{"formula": "Pb2Sb2Te4S", "sg": "P-3m1, #164", "case": "temperature: 600, bands: hse06, doping: 19", "xc": "r2SCAN's bands fitted to HSE06's (without spin-orbit coupling)", "E_g (HSE06) of the input bands (negative values indicate overlap) [eV]": 0.41}